MoAlSi (P3212, No. 153)
functional: r2SCAN, Reuss's bound at 300 K
bulk modulus (Reuss bound) at room temperature calculated with r²SCAN: 182.6 GPa